crystal & symmetry & theory & electron mean free path λ (300 K) [nm] \\
\hline
AgPd$_5$P & #123 & phonons alone in PBEsol, at 300 K & 13.8 \\